[harmonic transition-state theory on RPBE//rev-vdW-DF2] the reaction SiOC(CH3)(CHC(CH3)(O))* → acac* + Si* on Mo(110), acac: acetylacetonate (remark: the saddle has no imaginary mode on a rigid slab): lg(k_fwd/s⁻¹) at 200 °C = 13.0, lg(k_fwd/s⁻¹) at 300 °C = 13.1, lg(k_fwd/s⁻¹) at 400 °C = 13.1, log10 kb (s⁻¹ per site, unit coverages) at 300 °C = 2.9
[harmonic transition-state theory on r2SCAN+rVV10//rev-vdW-DF2] reaction Ta((CH3)3CNH2)N* → TaN* + (CH3)3CNH2* on N-terminated ε-TaN(10-11) (remark: the same calculation in rev-vdW-DF2 missed its lab check on barriers): lg(k_fwd/s⁻¹) at 200 °C = -5.6, lg(k_fwd/s⁻¹) at 300 °C = -2.3, lg(k_fwd/s⁻¹) at 400 °C = 0.0, log10 kb (s⁻¹ per site, unit coverages) at 300 °C = -3.1
[harmonic transition-state theory on optB88-vdW//rev-vdW-DF2] the reaction CH3OH* → CH2OH* + H* on Ni/Si-terminated NiSi(111) (remark: the same calculation in rev-vdW-DF2 missed its lab check on barriers): lg(k_fwd/s⁻¹) at 200 °C = -3.1, lg(k_fwd/s⁻¹) at 300 °C = -0.2, lg(k_fwd/s⁻¹) at 400 °C = 1.8, log10 kb (s⁻¹ per site, unit coverages) at 300 °C = -4.0, log10 of the reactive sticking probability at 300 °C = -9.8
[harmonic transition-state theory on rev-vdW-DF2] surface reaction Al(N(CH3)2)(Me-amd)(ads) → Al(Me-amd)(ads) + N(CH3)2(ads) on IrAl(110) (Al/Ir termination), Me-amd: N,N'-dimethylacetamidinate (remark: this method missed its lab check on barriers): lg(k_fwd/s⁻¹) at 200 °C = 3.2, lg(k_fwd/s⁻¹) at 300 °C = 5.0, lg(k_fwd/s⁻¹) at 400 °C = 6.3, log10 kb (s⁻¹ per site, unit coverages) at 300 °C = 7.7
[harmonic transition-state theory on RPBE//rev-vdW-DF2] the reaction AlH(CH3)2Cl* → Al(CH3)2Cl* + H* on Al/Co-terminated CoAl(110) (remark: the barrier may be too low, as DFT didn't follow the whole path): lg(k_fwd/s⁻¹) at 200 °C = 8.9, lg(k_fwd/s⁻¹) at 300 °C = 9.5, lg(k_fwd/s⁻¹) at 400 °C = 9.9, log10 kb (s⁻¹ per site, unit coverages) at 300 °C = 6.4
[harmonic transition-state theory on r2SCAN+rVV10//rev-vdW-DF2] decomposition of adsorbed Si(CH3)3(OC(CF3)(CHC(CF3)(O))) to adsorbed Si(CH3)2(OC(CF3)(CHC(CF3)(O))) and adsorbed CH3 on Ru(0001) (remark: the same calculation in rev-vdW-DF2 missed its lab check on barriers): lg(k_fwd/s⁻¹) at 200 °C = 3.1, lg(k_fwd/s⁻¹) at 300 °C = 4.7, lg(k_fwd/s⁻¹) at 400 °C = 5.8, log10 kb (s⁻¹ per site, unit coverages) at 300 °C = -0.8, log10 of the reactive sticking probability at 300 °C = 0.0
[harmonic transition-state theory on rev-vdW-DF2] Ti(NH3)F3* → Ti(NH3)F2* + F* on N/Ti-terminated TiN(100) (remark: this method missed its lab check on barriers): lg(k_fwd/s⁻¹) at 200 °C = 0.7, lg(k_fwd/s⁻¹) at 300 °C = 2.8, lg(k_fwd/s⁻¹) at 400 °C = 4.2, log10 kb (s⁻¹ per site, unit coverages) at 300 °C = 8.5
[harmonic transition-state theory on r2SCAN+rVV10//rev-vdW-DF2] decomposition of adsorbed Co(CH2CHCH2)(CO)2 to adsorbed Co(CO)2 and adsorbed CH2CHCH2 on the Co(0001) surface (remark: the same calculation in rev-vdW-DF2 missed its lab check on barriers; its magnetic state may differ from rev-vdW-DF2's): lg(k_fwd/s⁻¹) at 200 °C = 9.3, lg(k_fwd/s⁻¹) at 300 °C = 9.9, lg(k_fwd/s⁻¹) at 400 °C = 10.3, log10 kb (s⁻¹ per site, unit coverages) at 300 °C = 6.3